First-principles data

Formula; Space group; System; Functional; Remark; Result
a single Mg adatom at an A step (with a square microfacet) of Ru(0001); -; -; DFT (PBEsol); -; "dNN(Ru) at the step foot 2.74 Å; AIM atomic charge at the step's foot 1.31 e; unsigned Hirshfeld atomic spin moment at the foot of the step 0.00 Bohr magnetons"
anatase-phase TiO2 with 1 B substituted for Ti and 1 H inserted interstitially in a cell of 16 formula units; -; lowest arrangement found, stress-free, space group P1, the ideal anatase cell's axes a ≤ b, single domain at 0 K and fixed strain; r2SCAN+rVV10 with PBEsol's Born charges and ε∞; this method missed its lab check; "a-axis large-signal dielectric constant κ for a ±1 MV/cm field swing 53.0; ΔPa at E = 1 MV/cm (stiffer polarity) 4.55 μC cm⁻²; Wst (1 MV/cm, E ∥ a, stiffer sense) 2.26 J/cm³; P_ind at 1 MV/cm along the more polarizable of +a and −a 4.65 μC cm⁻²; stored energy density ∫E dP from 0 to 1 MV/cm along a, in the softer sense 2.33 J/cm³"
NbC; Fm-3m; in tension along [111], other stresses relaxed; r2SCAN meta-GGA; past the first instability in r2SCAN; "strain energy at 27.5% tensile strain 891.7 meV per atom; strain energy at 30% tensile strain 1017.5 meV per atom; strain energy at 32.5% tensile strain 1142.7 meV per atom; strain energy at 35% tensile strain 1265.9 meV per atom; strain energy at 37.5% tensile strain 1386.5 meV per atom; strain energy at 40% tensile strain 1501.3 meV per atom"
gas-phase SiF2(CH2CH3)2 + Zn(C2H5)2 ligand-exchange product complex before dissociation into SiF(CH2CH3)3 and Zn(C2H5)F; -; singlet; PW6B95-D3(BJ)//ωB97X-D3(BJ); not checked against measurements; enthalpy change from the free reactants at 298 K 1.4 kJ/mol
substitutional As on the Ta site 3.3 Å below the N-terminated ε-TaN(10-11) surface; -; -; RPBE on rescaled rev-vdW-DF2 geometries; the same calculation in rev-vdW-DF2 missed its lab check on pure metals; formation energy of substitutional As at the Ta site relative to AsH3(g) − 3/2 H2(g) and Ta(s) 3.93 eV
α-Al2O3; -; calcium atom occupying an aluminum lattice site adjacent to the hydrogen interstitial (Ca_Al–H_i), charge -1, spin 1/2, about C1 symmetry, nucleus: O with 4 Al at 1.86 to 1.98 Å and 1 H at 2.06 Å, 2.06 Å from the atom with the most spin, the lower in isotropic coupling's size of 2 such; r2SCAN on HSE06 geometries; "this charge is never the stable one; in a test radical the isotropic part was over 25% off the all-electron value"; "isotropic hyperfine parameter a for ¹⁷O -39.4 MHz; ¹⁷O dipolar hyperfine coupling T (A∥ = a_iso + 2T) -9.15 MHz"
hydroxylated monoclinic HfO2(-111) slab carrying 2.3 terminal OH groups, 2.3 bridging OH groups and 2.3 H2O molecules per square nanometer of surface; -; C atom (bonded to 2 H, C and S) of intact adsorbed EtSH, coverage 0.76 per nm²; r2SCAN ΔSCF on r2SCAN+rVV10 geometries; not checked against measurements; "core-level C 1s binding-energy shift relative to C bonded to 2 H, C and S in gaseous EtSH -0.96 eV; initial-state part of the C 1s shift (relative to C bonded to 2 H, C and S in gaseous EtSH) 0.32 eV; final-state (screening) part of the C 1s shift (relative to C bonded to 2 H, C and S in gaseous EtSH) -1.28 eV"
bilayer of GaSe-type Ga2SSe (S-Ga-Ga-Se from the bottom) on HfS2 in AbC CbbC stacking; -; sites lettered from the bottom, anions in capitals, strained to a common lattice; optB86b-vdW; not checked against measurements; Δφ (electrostatic potential in vacuum, above minus below) 372.3 mV
SnO2 (amorphous); -; one N2 molecule, at one cell's bottleneck, in a ring of 5 Sn and 5 O atoms, centred 1.64 Å from the nearest atom of the undisturbed glass, closest contact N to O 2.26 Å, at the transition state; r2SCAN+rVV10; "a learned potential made the glass; bonds of the glass change; for the intact gas, which may also react with the glass"; "guest harm. vib. freq. (highest, glass fixed) 2360 cm-1; harmonic vibrational frequency of the guest's 2nd highest mode with the glass atoms frozen 360 cm-1; 3rd highest guest harmonic frequency in the frozen-host approximation 300 cm-1; harmonic vibrational frequency of the guest's 4th highest mode with the glass atoms frozen 280 cm-1; harmonic vibrational frequency of the guest's 5th highest mode with the glass atoms frozen 200 cm-1"
zinc-blende GaAs; F-43m; Si on As's site next to interstitial Li, charge 0, atom: Si with 4 Ga at 2.38 to 2.42 Å and 1 Li at 2.46 Å, part of the defect; HSE06 ΔSCF on r2SCAN geometries; "such values missed their lab check; one k-point can split like atoms by about 0.3 eV; the frozen core may make Si's shifts 10 to 20% too large"; Si 2p core-level shift with respect to Si_Ga in the +1 charge state -2.62 eV
HfZrO4; Pc; oxygen-site vacancy adjacent to the hydrogen interstitial (V_O–H_i), on the O site with 2 Hf + 1 Zr neighbours at a mean 2.11 Å, net spin 1 μB at charge +2 and 0 μB at charge +1, in a metastable form at charge +1; DD-r2SCAN; "one charge is never the lowest (negative U); the pair isn't bound at some charges; the host also self-traps holes; such values missed their lab check"; "vertical emission energy for radiative hole capture at charge state +1 3.54 eV; E_abs for hole photoemission to the valence band from q = +2 (vertical) 5.41 eV"
zincblende GaP; -; hafnium atom occupying a gallium lattice site (Hf_Ga), charge +1, atom: Ga with 4 P at 2.35 to 2.39 Å, 3.9 Å from the defect; PBEsol ΔSCF on r2SCAN geometries; "such values missed their lab check, which had only other elements; one k-point can split like atoms by about 0.3 eV"; Ga 2p XPS chemical shift relative to the defect-free host 0.32 eV
wurtzite AlN; P6_3mc; magnesium atom occupying an aluminum lattice site adjacent to a silicon atom occupying an aluminum lattice site (Mg_Al–Si_Al), charge +1, C1 symmetry; HSE06 at r2SCAN's lattice; -; average distance between the defect Si atom and 4 neighboring N atoms 1.769 Å
amorphous In-Zn oxide (In:Zn = 1:2); -; "In atom (bonded to 5 O; 2.78 Å from the defect) at interstitial H (charge -1; as H on metal; nearest metals Zn at 1.6 Å, Zn at 1.7 Å, In at 2.8 Å, Zn at 2.8 Å and Zn at 3.3 Å)"; HSE06 on r2SCAN geometries; "such values missed their lab check, which had only other elements; a learned potential made the glass; usually not the lowest form at this charge"; nuclear quadrupole interaction constant C_Q(¹¹⁵In) 284 MHz
CdSe; F-43m; cleavage on the (100) plane, cut between atomic planes 1.53 Å apart, with Se outermost on one side and Cd on the other; r2SCAN meta-GGA; "not checked against measurements; may depend on the slab's thickness"; "relaxed W_sep (1×1 cell, total for the two surfaces) 2.81 J/m2; unrelaxed cleavage energy (total for both faces) 2.90 J/m2; rigid W_sep per broken bond 1.70 eV"
clean (101)-oriented anatase-type TiO2 surface; -; N atom (bonded to 3 Si) of intact adsorbed trisilylamine, coverage 0.86 per nm²; r2SCAN on r2SCAN+rVV10 geometries; at best metastable, as a reacted form is lower; "N Bader charge (ground state) -2.29 e; final-state Bader charge of N, including the core-hole charge -1.72 e; ΔN_Bader of the adsorbate (core-hole state minus ground state, overestimates charge transfer) 0.11"